First-principles data

PBE+D3(BJ) gives MgZnBiSbN4 [I-4m2] (remark: doubtful: the cell and its end members may not have kept one structure) an enthalpy of mixing ΔH_mix from the I-4m2 end members Mg₂BiSbN₄ and Zn₂BiSbN₄ of -4.906 meV per atom.